Computed values

Formula; System; Functional; Remark; ¹⁷O QCC (C_Q) [MHz]
low-density a-InGaZnO4 model with ρ = 5.53 g·cm⁻³; "O atom (bonded to 2 In and 1 Zn; 4.00 Å from the defect) at an O vacancy holding two H (charge +2; as one H on metal and a hydroxyl; the missing O was bonded to 4 In; nearest metals In at 2.3 Å, In at 2.3 Å, In at 2.3 Å, In at 2.6 Å and Ga at 3.6 Å)"; LAK on r2SCAN geometries; "such values missed their lab check; a learned potential made the glass"; 4.80